Crystal	Space group	Case	Functional	Remark	Result
CaGa2O7Sb2	R32	-	HISS	-	calculated bandgap energy 4.71 eV
Cr4TaTi	F-43m	(110) biaxial strain, ε = -1%	r²SCAN	without LO-TO splitting	maximum zone-center phonon frequency (no LO-TO splitting) 429 1/cm